Simulation summary

formula	system	method	remark	result
otherwise hydrogen-covered silicon (001)-(2×1) surface with SB steps in the nonrebonded configuration	reaction SiH2Cl* + H* → SiH2* + HCl(g) (elimination from an adsorbed fragment; the group's Cl leaves with the other site's H) at two neighbouring atoms of a step's edge (Si-SiH2Cl and Si-H), 4.73 nm² supercell	rev-vdW-DF2//r2SCAN+rVV10	not checked against measurements; a lower path may exist	activation energy barrier (E_a) 2.64 eV
H-covered Ge(001)-2×1, with its top layer of Si	reaction H* + H* → H2(g) (recombinative desorption) at the two atoms of one dimer (Si-H and Si-H), 2.56 nm² supercell	rev-vdW-DF2//r2SCAN+rVV10	r2SCAN+rVV10 missed its lab check on barriers	activation energy barrier (E_a) 2.42 eV; backward barrier from the adsorbed products 0.63 eV
amorphous SiO2 surface with an OH density of 4.1 nm⁻²	reaction O-H* + O-Hf(OMe)3* → (O)2Hf(OMe)2* + MeOH (later ligand exchange; following O-H* + Hf(OMe)4 → O-Hf(OMe)3* + MeOH; the grafted Hf is bonded to one O and two OH of the surface), 1.45 nm² supercell	r2SCAN+rVV10	this method missed its lab check on barriers; one patch of a glass that a learned potential made	activation energy barrier (E_a) 0.19 eV; backward barrier from the adsorbed products 0.35 eV; overall energy barrier including desorption (largest rise from any state to a later one) 0.74 eV